DFT results

BLYP predicts that AlCr5 in Cmmm (remark: doubtful: it includes the strain energy of another functional's geometry) has a formation enthalpy of 0.0 eV atom⁻¹.